Computed values

amorphous indium gallium zinc oxide with an atomic ratio of In:Ga:Zn = 3:2:1, Ga atom (bonded to 4 O and 1 H; to 4 O without the defect; 1.97 Å from the defect) at interstitial H (charge -1; as H on metal; nearest metals In at 1.8 Å, Ga at 2.0 Å, Zn at 2.0 Å, Ga at 2.8 Å and Ga at 3.1 Å)
functional: r²SCAN
remark: not checked against measurements; a learned potential made the glass; usually not the lowest form at this charge; without the cell's charged background, about 0.2 eV higher per unit of positive charge; with the core hole its sign may differ
initial-state ΔBE(Ga 1s) vs. the Ga mean in the defect-free film: 0.08 eV
change in the atom's initial-state Ga 1s binding energy on introducing the defect: 0.17 eV

non-crystalline Ga-Zn oxide of metal composition Ga:Zn = 2:1, Ga atom (bonded to 4 O; 3.76 Å from the defect) at interstitial H (charge +1; as a hydroxyl; nearest metals Ga at 2.3 Å, Ga at 2.4 Å, Ga at 2.6 Å, Ga at 3.3 Å and Ga at 3.3 Å)
functional: r²SCAN
remark: not checked against measurements; a learned potential made the glass; without the cell's charged background, about 0.2 eV higher per unit of positive charge; with the core hole its sign may differ
initial-state ΔBE(Ga 1s) vs. the Ga mean in the defect-free film: 0.04 eV
change in the atom's initial-state Ga 1s binding energy on introducing the defect: 0.02 eV